Computed values

According to r²SCAN, Al₂Cu₃La (#63) has an energy of formation of -0.38 eV per atom.
According to r²SCAN, As₄Ca₂Pd₃Pt (#115) has an energy of formation of -0.77 eV per atom.
At the r²SCAN level, HfNa₂SSe₂ (#12) shows an energy of formation of -1.59 eV per atom.
According to r2SCAN+rVV10, Ba2ZnSnTe5 (Cmc21) has an energy of formation of -1.07 eV per atom.
At the r²SCAN level, VIr3In2 (P4/mmm) shows an energy of formation of -0.29 eV per atom.
According to r²SCAN, AlCe₃S₆ (#36) has an energy of formation of -2.16 eV per atom.
According to r²SCAN, AsRh₆Sb₃Sr (#187) has an energy of formation of -0.60 eV per atom.
At the r²SCAN level, B₂FeMg₂Ni₅ (#127) shows an energy of formation of -0.25 eV per atom.
According to r²SCAN, HfFe4Al8 (I4/mmm) has an energy of formation of -0.35 eV per atom.
According to r2SCAN+rVV10, Cu₃ISe (#1) has an energy of formation of -0.12 eV per atom.
At the r²SCAN level, Co₂InNb₂Sb (#122) shows an energy of formation of -0.26 eV per atom.
According to r²SCAN, Zn2P3Cl (C2/c) has an energy of formation of -0.55 eV per atom.
At the r2SCAN+rVV10 level, K₂LiPS₄ (#70) shows an energy of formation of -1.11 eV per atom.
At the r2SCAN+rVV10 level, Cl₁₁FrSn₅ (#12) shows an energy of formation of -1.30 eV per atom.
According to r²SCAN, CFe₆N₂ (#12) has an energy of formation of 0.06 eV per atom.
According to r2SCAN+rVV10, TlAgPdBr5 (C2/c) has an energy of formation of -0.49 eV per atom.